Calculated properties

hydroxylated wurtzite ZnO(0001), with 5.6 bridging OH per nm², surface Zn atom (bonded to 3 O, and to O of the adsorbate; 1.2 Å below the adsorbate-free surface's top heavy atom) beside reacted EtOH (split into C2H5O (on Zn) and H (on O)), coverage 0.92 per nm² by HSE06 ΔSCF on r2SCAN+rVV10 geometries (remark: the slab has an unscreened polarization field; the slab's own field lowers the top's lines by roughly 0.2 eV against the substrate's; its calibration, in a metal, may not carry over; other products may be lower) => Zn 2p3/2 core-electron binding energy (CEBE) from the adsorbate-free substrate's vacuum level on a scale anchored to one measured line 1024.21 eV
bare a-InGaZnO$_{4}$, surface Zn atom (bonded to H and 3 O; 1.7 Å below the adsorbate-free surface's top heavy atom) beside intact adsorbed SiHMe3, at a coverage of 0.86/nm² by r2SCAN ΔSCF on r2SCAN+rVV10 geometries (remark: its lab check passed, but had no case like this; one small patch, and a learned potential made the glass; its calibration, in a metal, may not carry over; at best metastable, as a reacted form is lower) => Zn 2p3/2 core-electron binding energy (CEBE) from the adsorbate-free substrate's vacuum level on a scale anchored to one measured line 1027.66 eV